DFT results

Compound & Symmetry & Case & Theory & Scattering efficiency of the strongest Raman line between 120 and 400 cm⁻¹ [10⁻⁹ per cm and steradian] & Scattering efficiency of all the Raman lines between 120 and 400 cm⁻¹, longitudinal ones aside [10⁻⁹ per cm and steradian] & Share of the strongest Raman line between 120 and 400 cm⁻¹ in the spectrum's area [%] & Highest vibration at Γ, without the longitudinal shift [cm⁻¹] \\
\hline
MgHg2Cd2Te5 & Cm & window: 120 400 & r2SCAN & 79.0 & 699.8 & 4 & 248 \\
BaSbF5 & Pbcm & window: 120 400 & r²SCAN+rVV10 & 7.1 & 44.5 & 6 & 529 \\